Simulation summary

Calculations on the reaction O-H* + SiH2(NEt2)2 → O-SiH2(NEt2)* + HNEt2 (SiH2(NEt2)2 = bis(diethylamino)silane) on amorphous SiO2 surface bearing 4.1 OH groups per nm² (surface cell area 1.45 nm², p = 10 Pa) with transition-state theory on ωB97M-V//r2SCAN+rVV10 (remark: r2SCAN+rVV10 missed its lab check on sticking probabilities; one patch of a glass that a learned potential made; the reference surface relaxed to a lower form; the slab has a lower form) yield an Arrhenius activation energy of the reaction from the adsorbed state at 250 °C of 0.35 eV, a log10 of the forward rate constant from the adsorbed state (s⁻¹) at 250 °C of 8.1, a lg(k_rev/s⁻¹), T = 250 °C of 4.4 and a log10 of the reactive uptake coefficient at 250 °C of -1.2.

With optB88-vdW//rev-vdW-DF2, we obtain for *CH3CH2CHCH2 → *CH3CHCHCH2 + *H over Ru(0001) (remark: the same calculation in rev-vdW-DF2 missed its lab check) an activation energy from the adsorbed reactant of 0.39 eV and an E_TS relative to the gas-phase reactant of -1.07 eV.

With rev-vdW-DF2, we obtain for SiH3CH2CHCH2 adsorbed on the Co/Si-terminated CoSi(100) surface (remark: some starts fell apart, so it may be short-lived) a shortest C-Co distance (adsorbate C, surface Co) of 2.06 angstrom, a shortest Si-Co distance (adsorbate Si, surface Co) of 2.35 angstrom, a shortest adsorbate-surface Si-Si bond length of 2.79 angstrom, a shortest H-Co distance (adsorbate H, surface Co) of 1.50 angstrom, a maximum C–C bond distance in the adsorbate of 1.51 angstrom and a carbon–silicon bond length in the adsorbate of 1.94 angstrom.

With LC-ωPBE-D3(BJ)/SMD//B3LYP-D4 with no outer waters, we obtain for the aqueous conversion of [Ga(C7H5O2)(H2O)5]²⁺ (octahedral, singlet, ligand bound by 1 carboxyl O) to [Ga(C7H5O2)(H2O)4]²⁺ (octahedral, singlet, ligand bound by 2 carboxyl O) (balanced by liquid water; ligand, in any protonation state: benzoate) (remark: not checked against measurements) a ΔG° at 25 °C of 15.5 kJ/mol.